At the r²SCAN level, vacancy-mediated migration of Rh in NbAl₃ (I4/mmm, no. 139) (replacing aluminum, with an aluminum-site vacancy as its partner) shows a QTAIM (Bader) net atomic charge of Rh at the saddle point of -1.57 e, a m_Rh at the TS of 0 Bohr magnetons, a defect relaxation volume in the saddle-point configuration of -3.5 Å3, a shortest Rh-Al interatomic distance at the saddle point of 2.54 angstrom and a shortest Rh-Nb interatomic distance at the saddle point of 2.67 angstrom.
At the r2SCAN on r2SCAN+rVV10 geometries level, a surface Rh atom (bonded to 9 Rh, and to C of the adsorbate; 0.1 Å above the adsorbate-free surface's top heavy atom; one of 6 alike) beside the adsorbed product of the step Co(C5H5)(CO)* → Co(C5H5)* + CO* (earlier: CoCp(CO)2 dissociates at its bond to CO) on bare Rh(111) (coverage 1.01 per nm²) (remark: may be in another magnetic state; the product may have lower forms) shows a net Bader charge of the rhodium atom in the ground state of 0.04 e, a Rh Bader charge (core-hole state, incl. hole charge) of -0.09 e and a spread of initial-state Rh 3d5/2 binding-energy shifts over like sites (maximum minus minimum) of 0.06 eV.
According to r²SCAN, Rh on Al's site in Ru2Al3 (I4/mmm) (the lowest of the inequivalent sites) has a Bader charge on Rh of -1.62 e, a magnetic moment on the Rh atom of 0 Bohr magnetons, a relaxation volume of 0.5 Å3, a shortest Rh-Al interatomic distance of 2.54 angstrom and a shortest Rh-Ru interatomic distance of 2.66 angstrom.